Simulation summary

BaNi3Se4 [Cm]; r2SCAN; ρ_calc 5.22 g cm⁻³; E_coh 4.05 eV/atom
freboldite (CoSe); r2SCAN+rVV10; ρ_calc 7.43 g cm⁻³; E_coh 4.08 eV/atom; density of states at the Fermi level 0.497 per eV per atom; vs lab value: density = 7.65 g/cm³ (288 to 298 K), cohesive energy = 721 kJ/mol, or 3.74 eV per atom (heats of formation)
Fe₅B₂P [#140]; r2SCAN; ρ_calc 7.11 g cm⁻³; ΔE vs. competing phases -3 meV atom⁻¹; E_coh 5.18 eV/atom; density of states at the Fermi level 0.57 per eV per atom
Co₄NiIr₅ [#38]; r2SCAN; ρ_calc 16.20 g cm⁻³; ΔE vs. competing phases 14 meV atom⁻¹; E_coh 5.91 eV/atom; density of states at the Fermi level 0.67 per eV per atom
Cu2NiF8 [P21]; r2SCAN+U; ρ_calc 4.67 g cm⁻³; ΔE vs. competing phases 21 meV atom⁻¹
Ag3Sn6As [P4/nmm], no spin; r2SCAN; ρ_calc 7.26 g cm⁻³; E_coh 3.02 eV/atom; density of states at the Fermi level 0.393 per eV per atom
CuSn₂O₃ [#14]; r2SCAN+rVV10; ρ_calc 7.08 g cm⁻³; ΔE vs. competing phases 70 meV atom⁻¹; E_coh 4.67 eV/atom; density of states at the Fermi level 0.08 per eV per atom
Mg₄In₂O₆(O₂) [#8]; r2SCAN; ρ_calc 4.90 g cm⁻³; ΔE vs. competing phases 122 meV atom⁻¹; E_coh 4.69 eV/atom
orthorhombic Cr₃C₂; r2SCAN; ρ_calc 6.71 g cm⁻³; E_coh 5.14 eV/atom; density of states at the Fermi level 0.47 per eV per atom; vs lab value: density = 6.68 g/cm³ (288 to 298 K), cohesive energy = 5.67 eV per atom (orthorhombic, atomization energy from thermochemical data at 298 K)
TbTiTaN₄ [#62]; r2SCAN+rVV10; ρ_calc 8.63 g cm⁻³; ΔE vs. competing phases -10 meV atom⁻¹
InMoO4(O2) [Imm2]; r2SCAN+rVV10; ρ_calc 4.55 g cm⁻³; ΔE vs. competing phases 151 meV atom⁻¹; E_coh 4.72 eV/atom
AgInS₂ [#186]; r2SCAN; ρ_calc 5.49 g cm⁻³; E_coh 3.33 eV/atom; vs lab value: AgInS2 (chalcopyrite, I-42d): density = 5 g/cm³ (X-ray)
NiZrWN₄ [#2]; r2SCAN; ρ_calc 7.63 g cm⁻³; E_coh 6.07 eV/atom
Cu2HgRuSe4 [R-3m]; r2SCAN+rVV10; ρ_calc 7.18 g cm⁻³; ΔE vs. competing phases 145 meV atom⁻¹; E_coh 3.50 eV/atom; density of states at the Fermi level 0.47 per eV per atom
Sr₃(O₃)(O₂)₂ [#5]; r2SCAN; ρ_calc 4.30 g cm⁻³; ΔE vs. competing phases 71 meV atom⁻¹; E_coh 4.35 eV/atom
BaSnMoO₆ [#2]; r2SCAN; ρ_calc 5.52 g cm⁻³; ΔE vs. competing phases 65 meV atom⁻¹; E_coh 5.51 eV/atom
HoFeC [#131]; r2SCAN; ρ_calc 8.27 g cm⁻³; ΔE vs. competing phases 23 meV atom⁻¹; density of states at the Fermi level 0.45 per eV per atom
Cs₂MgFe(CN)₆ [#225]; r2SCAN; ρ_calc 2.98 g cm⁻³; E_coh 5.55 eV/atom
ScVAsSe₂ [#129]; r2SCAN+rVV10; ρ_calc 4.69 g cm⁻³; ΔE vs. competing phases 296 meV atom⁻¹; E_coh 4.57 eV/atom; density of states at the Fermi level 0.09 per eV per atom
Sr₂FeTaO₆ [#14]; r2SCAN+U; ρ_calc 6.73 g cm⁻³; ΔE vs. competing phases -48 meV atom⁻¹
Au₈Bi [#129]; r2SCAN; ρ_calc 17.31 g cm⁻³; E_coh 3.29 eV/atom; density of states at the Fermi level 0.269 per eV per atom
Sr₂AgF₇ [#15]; r2SCAN; ρ_calc 4.81 g cm⁻³; ΔE vs. competing phases 21 meV atom⁻¹; E_coh 4.28 eV/atom
Co₂Si₃O₈ [#24]; r2SCAN; ρ_calc 3.29 g cm⁻³; ΔE vs. competing phases 73 meV atom⁻¹; E_coh 5.94 eV/atom
zinc-blende CoO [#216]; r2SCAN+U; ρ_calc 5.25 g cm⁻³; ΔE vs. competing phases -69 meV atom⁻¹; vs lab value: CoO (phase not stated): density = 6.45 g/cm³ (cubic)